| Compound | Symmetry | System | Functional | Remark | Result |
|---|---|---|---|---|---|
| a shorted capacitor of polar (Pca21) Hf0.5Zr0.5O2 (001) between W(110) electrodes | - | 8 cation planes thick, ordered alloy, bcc W strained to fit the film, abrupt single-domain model, polarization counted from cubic fluorite, with Zr in place of all the outermost cations at its top interface | TASK on r2SCAN+rVV10 geometries | not checked against measurements | difference between the polarities in the two interfaces' mean electron barrier (polarized up minus down) 0.02 eV |
| alpha-aluminum(III) oxide | R-3c | (Cl_O + Ga_Al) complex, charge +2, spin 1/2, about C1 symmetry, nucleus: Ga with 4 O at 1.80 to 2.11 Å and 1 Cl at 2.33 Å, part of the defect, 2.63 Å from the atom with the most spin | r2SCAN on HSE06 geometries | the isotropic part lacks core polarization; in a test radical the isotropic part was over 25% off the all-electron value | isotropic ⁶⁹Ga hyperfine coupling a -18.8 MHz; axial ⁶⁹Ga hyperfine coupling b (A∥ = a + 2b) 0.49 MHz |
| elementary step CH3C(CH)CH2* → CH3CCH2* + CH* over Al/Cu-terminated η2-CuAl(001) with lattice axes ordered b < c < a | - | - | harmonic transition-state theory on r2SCAN+rVV10//rev-vdW-DF2 | the same calculation in rev-vdW-DF2 missed its lab check on barriers | log10 of the forward rate constant in s⁻¹ (200 °C) -11.5; log10 of the forward rate constant in s⁻¹ (300 °C) -7.3; log10 of the forward rate constant in s⁻¹ (400 °C) -4.4; log10 of the backward rate constant in s⁻¹ (300 °C, per site at unit coverages) -1.4 |
| α-quartz SiO2(0001) with 9.7 geminal silanols per nm² | - | surface O atom (bonded to Si, and to Si of the adsorbate; accepting an H bond from O; 0.1 Å above the adsorbate-free surface's top heavy atom) beside the adsorbed product of the step O-H* + SiH3(NiPr2) → O-SiH3* + HNiPr2, coverage 0.70 per nm² | r2SCAN ΔSCF on r2SCAN+rVV10 geometries | its lab check passed, but had no case like this; the product may have lower forms | core-level O 1s binding energy (from the vacuum level of the adsorbate-free surface, calibrated to one measured line) 538.15 eV; core-level O 1s binding-energy shift (relative to the substrate's own line) 0.15 eV; initial-state part of the O 1s shift (relative to the substrate's own line) 0.10 eV; final-state (screening) part of the O 1s shift (relative to the substrate's own line) 0.05 eV |
| reaction SiN(CH3)2* + H* → HN(CH3)2* + Si* on Si/Ti-terminated Ti5Si3(0001) | - | - | optB88-vdW//rev-vdW-DF2 | the same calculation in rev-vdW-DF2 missed its lab check; the program warned about an electronic state; the saddle is only one stage's, and another may be higher; a much lower path may exist; DFT didn't follow the whole path | activation barrier from the separately adsorbed reactants 2.41 eV |
| Si-terminated Mo3Si(110) with 17.7 Si per nm² preadsorbed plus adsorbed atomic O | - | 1.35 nm² surface supercell | rev-vdW-DF2 | this method missed its lab check on clean surfaces; the search may have missed a lower arrangement of the layer | formation energy (against H2O(g) and H2(g)) -1.50 eV; change in adsorption energy from the clean surface (positive if weaker) -0.83 eV |
| amorphous indium gallium zinc oxide with an atomic ratio of In:Ga:Zn = 1:2:1 | - | O vacancy with two H 2.4 and 2.7 Å away (charge +1; as H2; the missing O was bonded to 1 In, 1 Ga and 1 Zn; the metals nearest to the vacant site are Ga at 2.0 Å, Zn at 2.0 Å, In at 2.9 Å, Ga at 3.1 Å and Ga at 3.2 Å) | HSE06 on r2SCAN geometries | not checked against measurements; a learned potential made the glass; this form is never the stable one in HSE06 | standard deviation of the whole ESR pattern from In, Ga and H hyperfine splittings 85.0 mT; standard deviation of the whole ESR pattern from In, Ga and H hyperfine splittings (without the nucleus that adds most) 11.7 mT; participation ratio of the spin (as a share of a cell of about 170 atoms) 0.028 |
| In-Zn-O in the amorphous phase (In:Zn at. ratio 1:5) | - | O atom (bonded to 4 Zn; 3.51 Å from the defect) at an O vacancy holding one H (charge +1; as H on metal; the missing O was bonded to 1 In and 3 Zn; nearest metals In at 2.0 Å, Zn at 2.1 Å, Zn at 2.3 Å, Zn at 3.1 Å and Zn at 3.2 Å) | LAK on r2SCAN geometries | such values missed their lab check; a learned potential made the glass | quadrupole coupling C_Q of ¹⁷O -2.81 MHz |
| amorphous In-Zn oxide (In:Zn = 1:2) | - | O atom (neighbours Zn at 1.99 Å (which has 4 O), Zn at 2.01 Å (4 O), Zn at 2.01 Å (4 O), In at 2.08 Å (4 O); 2.63 Å from the defect) at an O vacancy (charge 0; the missing O was bonded to 2 In and 1 Zn; nearest metals In at 1.6 Å, Zn at 1.6 Å, In at 2.1 Å, Zn at 2.9 Å and Zn at 3.2 Å) | LAK on r2SCAN geometries | such values missed their lab check; a learned potential made the glass | quadrupole coupling C_Q of ¹⁷O 2.02 MHz; field-gradient asymmetry η 0.68 |
| beta-gallium sesquioxide | C2/m | (Mg_Ga + Mg_Ga) complex, charge 0, spin 1, on the Ga site with 4 O at a mean 1.84 Å and the Ga site with 6 O at a mean 2.00 Å, about C1 symmetry, nucleus: Mg with 4 O at 1.87 to 1.99 Å, part of the defect, 1.97 Å from the atom with the most spin | PBEsol on HSE06 geometries | - | quadrupole coupling eQVzz/h of ²⁵Mg -14.7 MHz; net spin on the atom (in its Voronoi cell) -0.005 electrons |
| a shorted capacitor of wurtzite Al0.67Sc0.33N (0001) between Ti-ended TiN(111) electrodes | - | 8 cation planes thick, ordered alloy with zigzag chains of the rarer cation, rock-salt TiN strained to fit the film, single domain, with Mg in place of all the outermost cations at its top interface, polarized toward the top interface | PBEsol with a finer k-mesh on r2SCAN+rVV10 geometries | the same calculation in HSE06 missed its lab check; the electrode is strained by up to 5.6%; an interface reacted | electron barrier (interface that the polarization points away from) 0.35 eV; electron barrier (interface that the polarization points toward) 0.92 eV; hole barrier (interface that the polarization points away from) 2.41 eV; hole barrier (interface that the polarization points toward) 1.84 eV |
| gas-phase reaction Hf(MeCp)2(CH3)2 + Si(OH)(CH3)(OSiH3)2 → Hf(OSi(CH3)(OSiH3)2)(MeCp)(CH3)2 + MeCpH | - | second reactant: a molecular model of a silanol beside a methyl; surface modeled: a low-k organosilicate; MeCpH: 1-methylcyclopentadiene | PW6B95-D3(BJ)//ωB97X-D3(BJ) | not checked against measurements; part of the path wasn't followed, so the barrier may be higher | activation enthalpy at 298 K (from separated reactants, singlet path) 49.9 kJ/mol |